Simulation summary

- MgCu2 (space group P63/mmc), (10-10) surface: PET-MAD E$_{ads}$(H$_{2}$O, molecular) (MLIP energies and geometries) -0.87 eV